Simulation summary

Task: estimate the DFT (r2SCAN) result for the (1 0 0) surface plane of orthorhombic Cs₂Hf₂Ge₃Ta₂O₁₆ in No. 35.
Answer: surface energy 0.81 J/m²

Task: estimate the DFT (r2SCAN) result for the (1 0 0) surface plane of cubic MgCr₂O₄ in No. 227.
Answer: surface energy 1.61 J/m²

Q: What does DFT (r2SCAN) give for the (3 0 2) surface plane of orthorhombic MgCo₂O₄ in No. 62 (spin-restricted)?
A: The surface energy is 2.10 J/m².

Task: estimate the DFT-PBEsol result for the (1 0 5) surface plane of tetragonal SmNi₂Si₂ in No. 139 (spin-restricted).
Answer: surface energy 1.80 J/m²